Calculated properties

| Compound | Case | Method | Remark | Result |
|---|---|---|---|---|
| the aqueous cleavage of the Si-Cl bond of SiCl3-Cl by water (helped by HF) | 3 further explicit waters, etchant at 1 mol/L, an alternative to the lowest path found, associative path | r²SCAN-D4/SMD//B3LYP-D4 | this method missed its lab check | Gibbs energy barrier at 25 °C (largest rise from the reactants or any minimum reached first) 62.3 kJ/mol |
| aqueous cleavage of the Si-Si bond of SiH2(OH)-SiH2CH3 (a cluster model of carbon-doped silicon) by F⁻ | 3 further explicit waters, etchant at 1 mol/L, an alternative to the lowest path found, associative path | ωB97M-V/C-PCM//B3LYP-D4 | this method missed its lab check; rough, as a constrained structure stands in for a saddle | Gibbs energy barrier at 25 °C (largest rise from the reactants or any minimum reached first) 79.4 kJ/mol |
| aqueous cleavage of the Si-O bond of Si(CH2NH2)(OH)2-OSiH3 (a cluster model of a low-k film or a silane's monolayer) by water (helped by H3PO4) | 3 further explicit waters, etchant at 1 mol/L, an alternative to the lowest path found, associative path | LC-ωPBE-D3(BJ)/SMD//B3LYP-D4 | this method missed its lab check | Gibbs energy barrier at 25 °C (largest rise from the reactants or any minimum reached first) 56.3 kJ/mol |
| aqueous-phase reaction of F⁻ with Ge(SiH₃)F₂-H (SiGe cluster model) that breaks the Ge-H bond | 3 further explicit waters, etchant at 1 mol/L, an alternative to the lowest path found, associative path | LC-ωPBE-D3(BJ)/SMD//B3LYP-D4 | this method missed its lab check; rough, as a constrained structure stands in for a saddle; ωB97M-V's barriers for Ge and SiGe are far above those from measured etch rates | Gibbs energy barrier at 25 °C (largest rise from the reactants or any minimum reached first) 148.4 kJ/mol |
| aqueous etch step in which acetic acid breaks the Mo-O bond of the MoO₃ model cluster MoO₂(OH)-OMoO₂OH | 3 further explicit waters, etchant at 1 mol/L, a path on which the metal first binds the new group | ωB97M-V/C-PCM//B3LYP-D4 | this method missed its lab check; rough, as its top isn't a saddle; B3LYP-D4 and ωB97M-V disagree, so the saddle may be misplaced; the metal has fewer neighbors than in many solids, so may react far more easily than its film; the metal may hold too few waters; ωB97M-V's barriers on metals are below measured ones; forms with a further bridge, which can be much lower, were left out | Gibbs energy barrier at 25 °C (largest rise from the reactants or any minimum reached first) 97.6 kJ/mol; log10 of the Eyring rate per bond in s⁻¹ (25 °C, 1 mol/L of etchant) -4.3 |
| the aqueous cleavage of the Ge-Ge bond of GeH(GeH3)(OH)-GeH3 (a cluster model of germanium) by HF | 3 further explicit waters, etchant at 1 mol/L, direct path with no adduct | ωB97M-V/SMD//B3LYP-D4 | this method missed its lab check; ωB97M-V's barriers for Ge and SiGe are far above those from measured etch rates | Gibbs energy barrier at 25 °C (largest rise from the reactants or any minimum reached first) 134.2 kJ/mol; log10 of the Eyring rate per bond in s⁻¹ (25 °C, 1 mol/L of etchant) -10.7; log10 of the second-order Eyring rate constant per bond in L mol⁻¹ s⁻¹ (25 °C, dilute limit) -10.7 |
| the aqueous cleavage of the Ge-Sn bond of GeF3-SnH3 (a cluster model of GeSn) by HF | 3 further explicit waters, etchant at 1 mol/L, an alternative to the lowest path found, associative path | LC-ωPBE-D3(BJ)/SMD//B3LYP-D4 | this method missed its lab check; rough, as a constrained structure stands in for a saddle | Gibbs energy barrier at 25 °C (largest rise from the reactants or any minimum reached first) 206.0 kJ/mol |
| the aqueous cleavage of the Si-N bond of Si(NH2)2(OH)-N(SiH3)2 (a cluster model of silicon nitride) by OH⁻ | 3 further explicit waters, etchant at 1 mol/L, associative path | r²SCAN-D4/SMD//B3LYP-D4 | this method missed its lab check; ωB97M-V's Si-N barriers are far below those from measured etch rates | Gibbs energy barrier at 25 °C (largest rise from the reactants or any minimum reached first) 60.3 kJ/mol; log10 of the Eyring rate per bond in s⁻¹ (25 °C, 1 mol/L of etchant) 2.2 |
| the aqueous cleavage of the Si-C bond of SiF3-CH3 (a cluster model of a low-k organosilicate) by acid hydrolysis with H3O⁺ | 1 further explicit water, etchant at 1 mol/L, associative path | r²SCAN-D4/SMD//B3LYP-D4 | this method missed its lab check; with so few waters the separated reactants lie too high, so the etchant seems too reactive | Gibbs energy barrier at 25 °C (largest rise from the reactants or any minimum reached first) 190.5 kJ/mol; log10 of the Eyring rate per bond in s⁻¹ (25 °C, 1 mol/L of etchant) -20.6 |
| HF₂⁻-induced Si–Si bond breaking in water at a SiF-Si vertex of the H-passivated Si10 cage mimicking Si(111) | 3 further explicit waters, etchant at 1 mol/L, associative path | ωB97M-V/SMD//B3LYP-D4 | this method missed its lab check | Gibbs energy barrier at 25 °C (largest rise from the reactants or any minimum reached first) 84.2 kJ/mol; log10 of the Eyring rate per bond in s⁻¹ (25 °C, 1 mol/L of etchant) -2.0; log10 of the second-order Eyring rate constant per bond in L mol⁻¹ s⁻¹ (25 °C, dilute limit) -2.0 |
| splitting of Sn(OH)₃-OSn(OH)₃ (model cluster for SnO₂) at its Sn–O bond by aqueous HF with two etchant molecules taking part | 3 further explicit waters, etchant at 1 mol/L, its parts already together, a path on which the metal first binds the new group | PBE0-D3(BJ)/SMD//B3LYP-D4 | this method missed its lab check; the metal has fewer neighbors than in many solids, so may react far more easily than its film; the metal may hold too few waters; ωB97M-V's barriers on metals are below measured ones; forms with a further bridge, which can be much lower, were left out | Gibbs energy barrier at 25 °C (largest rise from the reactants or any minimum reached first) 63.7 kJ/mol; log10 of the Eyring rate per bond in s⁻¹ (25 °C, 1 mol/L of preassociated etchant) 1.6 |
| the aqueous cleavage of the Si-O bond of Si(OH)3-OZr(OH)3 (a cluster model of a silicate of Zr) by H3PO4 | 3 further explicit waters, etchant at 1 mol/L, associative path | LC-ωPBE-D3(BJ)/SMD//B3LYP-D4 | this method missed its lab check; the metal has fewer neighbors than in many solids, so may react far more easily than its film; the metal may hold too few waters; forms with a further bridge, which can be much lower, were left out | Gibbs energy barrier at 25 °C (largest rise from the reactants or any minimum reached first) 69.5 kJ/mol; log10 of the Eyring rate per bond in s⁻¹ (25 °C, 1 mol/L of etchant) 0.6 |